Task: estimate the hybrid DFT (HSE06) result for a Sn-for-La substitution in hexagonal lanthana [P3̄m1, no. 164] (charge 0, spin 1/2, about C3v symmetry, nucleus: La with 7 O at 2.40 to 2.74 Å, 5.63 Å from the atom with the most spin, mean of 3 alike) (remark: this charge is never the stable one; the isotropic part lacks core polarization).
Answer: principal ¹³⁹La hyperfine coupling of smallest magnitude 12.2 MHz, intermediate-magnitude principal value of the ¹³⁹La hyperfine tensor 12.4 MHz and largest-magnitude principal value of the ¹³⁹La hyperfine tensor 16.7 MHz